r2SCAN meta-GGA run on hexagonal La2O3 in P-3m1, N on O's site next to Si on La's site, charge -2, at a 6-fold site of O, C1 but nearly Cs symmetry, local vibrational mode: the 3rd highest of 3, mainly a stretch of O-Si (remark: its lab check passed, but had no case like this) finished: isotope shift of the harmonic wavenumber (³⁰Si in place of ²⁸Si at the defect's Si) = -6.1 cm-1, isotope shift of the harmonic wavenumber (¹⁸O in place of ¹⁶O at an O 1.76 Å from the defect's Si) = -15.4 cm-1
r2SCAN meta-GGA run on monoclinic gallium oxide, C_O–Be_Ga pair, charge +1, at a 4-fold site of Ga, 4-fold site of Ga and a 3-fold site of O, C1 symmetry, local vibrational mode: the 2nd highest of 3, shared by the defect's Be and C (remark: its lab check passed, but had no case like this) finished: isotope shift of the harmonic wavenumber (¹³C in place of ¹²C at the defect's C) = -6.4 cm-1, isotope shift of the harmonic wavenumber (¹⁸O in place of ¹⁶O at an O 1.51 Å from the defect's Be) = -8.0 cm-1
r2SCAN meta-GGA run on 2H-molybdenum disulfide, F_S–C_S pair, 2H polytype, at the measured lattice, charge -1, Cs symmetry, local vibrational mode: the 4th highest of 4, in a phonon gap (remark: its lab check passed, but had no case like this) finished: isotope shift of the harmonic wavenumber (¹³C in place of ¹²C at the defect's C) = -0.3 cm-1
r2SCAN meta-GGA run on α-germanium, S_Ge–Bi_Ge pair, at the measured lattice, charge -1, Cs symmetry, local vibrational mode: the 2nd highest of 2 (remark: less sure, as it changed much with one k-point) finished: isotope shift of the harmonic wavenumber (³⁴S in place of ³²S at the defect's S) = -0.9 cm-1